Simulation summary

- BaRbSb in P4/nmm, No. 129: PET-OMat-S+D3(BJ) (machine-learned potential) energy of formation -0.72 eV per atom
- TiSe₂ (titanium(IV) selenide) in Fd3̄m, No. 227: DFT-r2SCAN lowest optical phonon at the zone centre (negative if imaginary) 35.66 cm⁻¹
- BrCaClH₂O₂Sr in Cm, No. 8: DFT-r2SCAN volume 18.5 Å³ per atom
- AlAsBSb in Pmm2, No. 25: vdW-DF-cx density of states within about 0.2 eV of the Fermi level 0.055 states/eV per atom
- Au₃KNa₂P₂ in R3̄m, No. 166, [11̄00]–[0001] shear strain: +4.5%: DFT-PBEsol energy relative to the unstrained cell 2.391 meV/atom, shear stress 0.755 GPa
- MgSc2Ga in Fm-3m: DFT-PBEsol electron-phonon coupling constant λ 0.181, electrons' mean free path at 300 K 7.030 nm
- Mg2CdO3 in Cmcm: DFT-PBEsol energy of formation -2.15 eV per atom
- GaInN₆Y₄ in Cm, No. 8: HISS calculated band gap 2.66 eV
- HfI₆Li₂ in P3̄1m, No. 162: r2SCAN+D3(BJ) (remark: without LO-TO splitting) top optical phonon 243 cm⁻¹
- AlAuSe₂ in P4₂/m, No. 84: DFT (LDA) lowest optical phonon at the zone centre (negative if imaginary) 38.37 cm⁻¹
- In₆N₄PSb in P3m1, No. 156: MS1 volume 19.9 Å³ per atom
- AlBP2 in R3m, +3.6% shear strain between [1-100] and [0001]: DFT-r2SCAN mean distance to the nearest neighbour 2.080 Å, shortest distance from B to its first shell of neighbours 1.972 Å, longest distance from B to its first shell of neighbours 2.143 Å
- Al₂Ga₃In₃Sb₈ in R3m, No. 160: DFT-r2SCAN energy of formation -0.22 eV per atom
- AsLa₂O₂SbZn₂ in P4mm, No. 99: DFT-r2SCAN mean electron mass 0.20 electron masses
- As₄Ga₅P in Imm2, No. 44: PET-MAD-S 1.6 (machine-learned potential) energy of formation -0.46 eV per atom
- ScAgCd2 in Fm-3m, +1.6% biaxial strain in the (111) plane, other dimensions held: HSEsol calculated band gap 0.00 eV
- As₂O₂S in C2/c, No. 15: DFT-r2SCAN (remark: doubtful: it relaxed to a cell whose proportions differ from the given one's by over 8%) volume 20.7 Å³ per atom
- As₃HfLaZn in P2₁/m, No. 11: HSE03 volume 23.0 Å³ per atom
- In2Al2AsBi3 in P3m1: LC-ωPBE volume 30.4 Å³ per atom
- HfN₆Nb₃Ta₂ in P6̄m2, No. 187: PET-OMat-S (machine-learned potential) lowest optical phonon at the zone centre (negative if imaginary) 69.03 cm⁻¹
- YAg2Zn2 in I4/mmm, +2.4% biaxial strain in the (110) plane: PET-OMat-S (machine-learned potential) energy relative to the unstrained cell 8.752 meV/atom, mean in-plane stress, positive in tension 2.877 GPa
- AlCa₂Ga in R3m, No. 160: HISS calculated band gap 0.00 eV
- Ni₂PdTl in P4/mmm, No. 123: MACE-MPA-0 (machine-learned potential) shear modulus (Hill average) 46.77 GPa, Young's modulus (Hill average) 124.5 GPa, elastic constant C11 169.0 GPa, elastic constant C12 101.5 GPa, elastic constant C13 104.1 GPa, elastic constant C33 148.3 GPa
- HgMgTe₃Zn in Cm, No. 8: DFT-r2SCAN volume 32.5 Å³ per atom